DFT results

| Compound | Case | Theory | Incipient Si–I bond distance [angstrom] | MBO(Si···I) for the bond being formed |
|---|---|---|---|---|
| gas-phase silylation TS for HfI₄ + Si₂Cl₆ → Hf(SiCl₃)I₃ + SiCl₃I | S = 0 pathway | ωB97X-D3(BJ) | 2.48 | 0.97 |